Task: estimate the r²SCAN result for triclinic ordered Hf0.25Ti0.25Zr0.5O2 in P-1, No. 2.
Answer: cell length a 4.801 Å, lattice parameter b 5.730 Å, c 5.732 Å, density ρ 6.124 g/cm^3, average nearest-neighbor distance 2.017 Å and smallest first-neighbour distance of oxygen 1.974 Å